Simulation summary

crystal, symmetry, case, method, remark, result
amorphous In-Zn-O with In:Zn = 1:3, -, "Zn atom (bonded to 5 O; 3.01 Å from the defect) at interstitial H (charge -1; as H on metal; nearest metals Zn at 1.7 Å, Zn at 1.8 Å, Zn at 2.5 Å, Zn at 2.6 Å and Zn at 3.0 Å)", DFT (r2SCAN), such values missed their lab check; a learned potential made the glass; usually not the lowest form at this charge; includes a lasting rearrangement of the glass, quadrupole coupling C_Q of ⁶⁷Zn 21.5 MHz; field-gradient asymmetry η 0.19
"model Ru native oxide: disordered RuO2 overlayer on Ru(0001), 3.8 OH per nm²", -, "reaction O-H* + RuO4 → O* and (RuO4·H)*, A = 1.57 nm², P = 10 Pa", transition-state theory on optB88-vdW//r2SCAN+rVV10, "r2SCAN+rVV10 missed its lab check on sticking probabilities; a structure isn't fully relaxed; includes a rearrangement of the surface; its electronic state is in doubt; one patch of a glass that a learned potential made; other bonds change too; the product can fall back, so it assumes a further step that takes 1 s; with estimated vibrations", "log10 of the net rate per site in s⁻¹, ignoring competing reactions (150 °C) -10.0; log10 of the net rate per site in s⁻¹, ignoring competing reactions (250 °C) -8.2; log10 of the net rate per site in s⁻¹, ignoring competing reactions (350 °C) -7.2; log10 of the net rate per site in s⁻¹, ignoring competing reactions (450 °C) -7.9"
abstraction WO2Cl2(g) + H(g) → WO2Cl(g) + HCl(g), -, -, ωB97X-D3(BJ), -, Hirshfeld charge on the W in the first product 0.77 e; H-Cl distance (new bond in the second product) 1.28 Å; H-Cl Mayer bond order (new bond in the second product) 0.99
tetragonal WSi2, I4/mmm, -, PBEsol + non-self-consistent spin-orbit coupling on rescaled r2SCAN geometries, -, bulk density of states at the Fermi level 0.0730 states/(eV atom)
Heusler LuPd2In, -, DFT-r2SCAN optimised crystal structure, r2SCAN + Boltzmann transport with a constant mean free path, not checked against measurements, "transverse orbital magnetoresistance Δρ/ρ (averaged over three axes, with field times mean free path at 100 T nm) 1.1 %; transverse orbital magnetoresistance Δρ/ρ (averaged over three axes, with field times mean free path at 1000 T nm) 31 %; longitudinal orbital magnetoresistance Δρ/ρ (averaged over three axes, with field times mean free path at 100 T nm) 0.39 %; longitudinal orbital magnetoresistance Δρ/ρ (averaged over three axes, with field times mean free path at 1000 T nm) 10 %"
reactant complex of the gas-phase reaction CH3C(O)OH + SiF(OSiH3)3 → HF + Si(OSiH3)3(OC(O)(CH3)), -, singlet; second reactant: a molecular model of a fluoride; surface modeled: silica, PBE0-D3(BJ)//ωB97X-D3(BJ), not checked against measurements, enthalpy at 298 K relative to the separated reactants -35.4 kJ/mol
TiSi2, Fddd, "0.2 at.% excess Si, with a the shortest axis and c the longest", RPBE + transition-state theory with r2SCAN vibrations, the same calculation in r2SCAN missed its lab check on diffusion in compounds; leaves out a mechanism that could be faster; a lower path may exist, Arrhenius activation energy at 300 °C of the net-transport (not tracer) diffusivity of Si (along b) 1.70 eV; log10 of the net-transport (not tracer) diffusivity of Si in cm²/s at 100 °C (along b) -25.7; log10 of the net-transport (not tracer) diffusivity of Si in cm²/s at 300 °C (along b) -17.7; log10 of the net-transport (not tracer) diffusivity of Si in cm²/s at 400 °C (along b) -15.5
porous organosilicate glass (SiCOH) with a CH3:Si ratio of 2:3 (Si27C18O45H54 model), -, "reaction Si-O + H2 → Si-H + H-O of one molecule with one Si-O bond, single site chosen for a low-energy TS and product: bond length 1.64 Å, Si under attack bound to 3 O and 1 C, departing O bound to 2 Si with a bond angle of 128°", transition-state theory on r2SCAN+rVV10, not checked against measurements; the glass is a bond-switching model; no tunnelling or back reaction, "log10 of the prefactor in s⁻¹ (including the zero-point term, 900 °C) 11.6"
"hydroxylated wurtzite ZnO(0001) with 5.6 bridging OH per nm², after replacing 3.7 OH per nm² by Cl", -, "reaction OH(surface) + HCl(g) → Cl(surface) + H2O(g), A = 1.08 nm² per surface cell", HSE06//r2SCAN+rVV10, not checked against measurements; the polar slab has an unscreened field, mean reaction energy (from zero up to this coverage) -1.08 eV; mean reaction energy (from 1.9 per nm² up to this coverage) -0.98 eV
the reaction WHCl5* → WCl5* + H* on W(110), -, -, rev-vdW-DF2, this method puts whole depositions too far uphill; a pose with a barely broken bond is lower, reaction energy (each species adsorbed separately) -1.28 eV
adsorbed NO on the Al/Ni-terminated (110) surface of NiAl, -, lateral cell area: 0.94 nm², rev-vdW-DF2, not checked against measurements; the surface itself rearranges, mean adsorption energy per adsorbate (negative if bound) (8.5 per nm²) -1.70 eV
hexagonal GeO2, -, "substitutional fluorine impurity at the oxygen site, charge 0, spin 1/2, about C1 symmetry, nucleus: O with 2 Ge at 1.74 to 1.78 Å, 1.78 Å from the atom with the most spin", r2SCAN on HSE06 geometries, this charge is never the stable one, quadrupole coupling eQVzz/h of ¹⁷O -6.73 MHz; net spin on the atom (in its Voronoi cell) 0.114 electrons